Q: What does DFT-r2SCAN give for YAgO (P4/nmm)?
A: The nearest neighbours (Y–O) is 2.22 Å and the nearest neighbours (Ag–Ag) is 2.87 Å.

Task: estimate the DFT-r2SCAN result for Rb3PrPm2O6 (C2/m).
Answer: nearest neighbours (Pm–O) 2.40 Å, nearest neighbours (Pr–O) 2.44 Å and nearest neighbours (Rb–O) 2.93 Å

Task: estimate the r2SCAN+U result for Li2SrMnCl6 (R3).
Answer: nearest neighbours (Li–Cl) 2.45 Å, nearest neighbours (Mn–Cl) 2.55 Å and nearest neighbours (Sr–Cl) 2.84 Å

Task: estimate the DFT-r2SCAN result for orthorhombic CrWZr (Imma).
Answer: nearest neighbours (Cr–Cr) 2.60 Å, nearest neighbours (W–W) 2.63 Å and nearest neighbours (Zr–W) 3.06 Å

Q: What does r2SCAN+U give for triclinic Cu5H2Mn2O18P4 (P-1)?
A: The nearest neighbours (H–O) is 0.97 Å, the nearest neighbours (P–O) is 1.52 Å, the nearest neighbours (Cu–O) is 1.92 Å and the nearest neighbours (Mn–O) is 2.11 Å.

Task: estimate the r2SCAN+rVV10 result for monoclinic Ba2Bi2In2P (C2/m).
Answer: nearest neighbours (In–P) 2.59 Å, nearest neighbours (Ba–P) 3.14 Å and nearest neighbours (In–Bi) 3.16 Å

Q: What does DFT-r2SCAN give for tetragonal AuSrY (P4/nmm)?
A: The nearest neighbours (Y–Au) is 2.94 Å and the nearest neighbours (Sr–Au) is 3.23 Å.

Q: What does DFT-r2SCAN give for tetragonal Al4Ta (I4/m)?
A: The nearest neighbours (Al–Al) is 2.68 Å and the nearest neighbours (Ta–Al) is 2.79 Å.

Task: estimate the DFT-r2SCAN result for BaSr3 (P2/m).
Answer: nearest neighbours (Sr–Sr) 4.21 Å and nearest neighbours (Ba–Sr) 4.24 Å

Task: estimate the DFT-r2SCAN result for cubic As4Rh4Sr3 (I-43m).
Answer: nearest neighbours (Rh–As) 2.37 Å and nearest neighbours (Sr–As) 3.16 Å

Q: What does DFT-r2SCAN give for monoclinic Nb4S2Se2Ta (C2/m)?
A: The nearest neighbours (Nb–S) is 2.48 Å, the nearest neighbours (Nb–Se) is 2.63 Å and the nearest neighbours (Ta–S) is 2.71 Å.

Q: What does r2SCAN+rVV10 give for monoclinic Ba2Rh2Sb (C2/c)?
A: The nearest neighbours (Rh–Sb) is 2.68 Å and the nearest neighbours (Ba–Rh) is 3.20 Å.

Task: estimate the DFT-r2SCAN result for KNaAmTaO5 (P4/nmm).
Answer: nearest neighbours (Ta–O) 1.84 Å, nearest neighbours (Na–O) 2.27 Å, nearest neighbours (Am–O) 2.47 Å and nearest neighbours (K–O) 2.87 Å

Task: estimate the r2SCAN+rVV10 result for monoclinic Cl8KNpRb2 (P2/m).
Answer: nearest neighbours (Cl–Cl) 2.60 Å, nearest neighbours (Np–Cl) 2.60 Å, nearest neighbours (K–Cl) 3.09 Å and nearest neighbours (Rb–Cl) 3.14 Å

Task: estimate the DFT-r2SCAN result for monoclinic As2GaSe3Y6 (C2/m).
Answer: nearest neighbours (Y–Ga) 2.84 Å, nearest neighbours (Y–As) 2.85 Å and nearest neighbours (Y–Se) 2.94 Å

Task: estimate the DFT-r2SCAN result for tetragonal AsCeN2Pa (I4mm).
Answer: nearest neighbours (Pa–N) 2.21 Å, nearest neighbours (Ce–N) 2.32 Å and nearest neighbours (Ce–As) 3.30 Å